First-principles data

polar orthorhombic (Pca21) ZrO2 with Ti on 18.8% of the cation sites, stress-free, one quasi-random Zr26Ti6O64 cell, uniform polarization reversal through the tetragonal structure by r2SCAN meta-GGA (remark: not checked against measurements) -> switching barrier 25.2 meV per formula unit, energy of the reversed state relative to the start, with the dopants left in place 0.4 meV per formula unit, spontaneous polarization (half the charge switched along c) 41.8 μC/cm²
wurtzite AlN with Lu on 33.3% of the cation sites, (0001) film at +1% biaxial strain, one quasi-random Al32Lu16N48 cell, uniform polarization reversal through the layered hexagonal structure by DFT (PBEsol) (remark: not checked against measurements) -> switching barrier 220.2 meV per formula unit, energy of the reversed state relative to the start, with the dopants left in place 1.6 meV per formula unit, spontaneous polarization (half the charge switched along c) 101.5 μC/cm²
cation-deficient wurtzite GaN with 4.17% of cation sites vacant to compensate Zr on 12.5% of cation sites, stress-free, one quasi-random Ga40Zr6N48 cell, lowest unconstrained path found for polarization reversal in 48 formula units by HSE06 on r²SCAN+rVV10 geometries (remark: not checked against measurements) -> switching barrier 80.3 meV per formula unit
polar Pca2₁ HfO2 containing Be on 9.38% of cation sites together with compensating O-site vacancies on 4.69% of O sites, stress-free, one quasi-random Hf29Be3O61 cell, lowest unconstrained path found for polarization reversal in 32 formula units by r2SCAN meta-GGA (remark: not checked against measurements; the polar phase is strongly distorted; a more distorted form of the stress-free polar phase is lower) -> switching barrier 40.3 meV per formula unit
Zn and Ti co-doped wurtzite AlN (12.5% and 12.5% of cation sites, respectively), stress-free, one quasi-random Al36Zn6Ti6N48 cell, uniform polarization reversal through the layered hexagonal structure by r²SCAN+rVV10 (remark: not checked against measurements) -> switching barrier 158.1 meV per formula unit, energy of the reversed state relative to the start, with the dopants left in place -4.3 meV per formula unit, spontaneous polarization (half the charge switched along c) 129.3 μC/cm²
In,Ta-codoped polar orthorhombic HfO2 (Pca2₁) with 6.25% In and 6.25% Ta on the cation sites, stress-free, one quasi-random Hf28In2Ta2O64 cell, uniform polarization reversal through the tetragonal structure by DFT (PBEsol) (remark: not checked against measurements) -> switching barrier 75.8 meV per formula unit, energy of the reversed state relative to the start, with the dopants left in place -1.5 meV per formula unit, spontaneous polarization (half the charge switched along c) 54.0 μC/cm²
wurtzite AlN containing 8.33 at.% gadolinium relative to total cations, (0001) film at 0% biaxial strain, one quasi-random Al44Gd4N48 cell, lowest unconstrained path found for polarization reversal in 48 formula units by HSE06 on r²SCAN+rVV10 geometries (remark: not checked against measurements) -> switching barrier 68.3 meV per formula unit
polar orthorhombic (Pca21) ZrO2 with Y on 6.25% of the cation sites, Ce on 3.12% of the cation sites and compensating vacancies on 1.56% of the O sites, stress-free, one quasi-random Zr29Y2CeO63 cell, uniform polarization reversal with the polar and spacer layers swapping roles by DFT-LDA (remark: not checked against measurements) -> switching barrier 29.2 meV per formula unit, energy of the reversed state relative to the start, with the dopants left in place 21.8 meV per formula unit, spontaneous polarization (half the charge switched along c) 46.9 μC/cm²
polar orthorhombic (Pca21) ZrO2 with Pb on 6.25% of the cation sites and compensating vacancies on 3.12% of the O sites, stress-free, one quasi-random Zr30Pb2O62 cell, uniform polarization reversal with oxygen crossing the cation planes, through Pbcm by r2SCAN meta-GGA (remark: not checked against measurements) -> switching barrier 126.6 meV per formula unit, energy of the reversed state relative to the start, with the dopants left in place 0.1 meV per formula unit, spontaneous polarization (half the charge switched along c) 64.6 μC/cm²
Al,Nb-codoped polar orthorhombic HfO2 (Pca2₁) with 3.12% Al and 3.12% Nb on the cation sites, stress-free, one quasi-random Hf30AlNbO64 cell, uniform polarization reversal with the polar and spacer layers swapping roles by HSE06 on r²SCAN+rVV10 geometries (remark: not checked against measurements; may be too low, as this method's own top may lie elsewhere) -> switching barrier 25.7 meV per formula unit
polar orthorhombic (Pca21) ZrO2 with Ta on 12.5% of the cation sites and N on 6.25% of the anion sites, stress-free, one quasi-random Zr28Ta4O60N4 cell, uniform polarization reversal with oxygen crossing the cation planes, through Pbcm by r2SCAN meta-GGA (remark: not checked against measurements) -> switching barrier 129.3 meV per formula unit, energy of the reversed state relative to the start, with the dopants left in place 11.2 meV per formula unit, spontaneous polarization (half the charge switched along c) 67.2 μC/cm²
polar orthorhombic (Pca21) HfO2 with Lu on 3.12% of the cation sites and Nb on 3.12% of the cation sites, stress-free, one quasi-random Hf30LuNbO64 cell, uniform polarization reversal with the polar and spacer layers swapping roles by r²SCAN+rVV10 (remark: not checked against measurements; another path to the same state is lower) -> switching barrier 88.0 meV per formula unit
polar orthorhombic (Pca21) Hf0.5Zr0.5O2 with Ca on 3.12% of the cation sites and compensating vacancies on 1.56% of the O sites, (001) film at -1% biaxial strain, one quasi-random Zr16Hf15CaO63 cell, uniform polarization reversal with oxygen crossing the cation planes, through Pbcm by HSE06 on r²SCAN+rVV10 geometries (remark: not checked against measurements) -> switching barrier 174.4 meV per formula unit
polar orthorhombic HfO2 (space group 29) with a cation-site Ce fraction of 6.25%, (111) film at +2% biaxial strain, one quasi-random Hf30Ce2O64 cell, uniform polarization reversal with oxygen crossing the cation planes, through Pbcm by r2SCAN meta-GGA (remark: not checked against measurements) -> switching barrier 189.0 meV per formula unit, energy of the reversed state relative to the start, with the dopants left in place -6.3 meV per formula unit, spontaneous polarization (half the charge switched along c) 74.6 μC/cm²
polar o-phase of ZrO2 (space group Pca2_1) doped with V at 12.5% of cation sites and charge-balanced by vacancies on 3.12% of cation sites, stress-free, one quasi-random Zr27V4O64 cell, uniform polarization reversal through the tetragonal structure by r2SCAN meta-GGA (remark: not checked against measurements; the tetragonal structure is distorted) -> switching barrier 71.3 meV per formula unit, energy of the reversed state relative to the start, with the dopants left in place 45.6 meV per formula unit, spontaneous polarization (half the charge switched along c) 34.7 μC/cm²
polar orthorhombic Hf0.5Zr0.5O2 (space group 29) with a cation-site Ce fraction of 25%, stress-free, one quasi-random Hf12Zr12Ce8O64 cell, uniform polarization reversal with oxygen crossing the cation planes, through Pbcm by DFT-LDA (remark: not checked against measurements) -> switching barrier 145.8 meV per formula unit, energy of the reversed state relative to the start, with the dopants left in place 2.0 meV per formula unit, spontaneous polarization (half the charge switched along c) 82.1 μC/cm²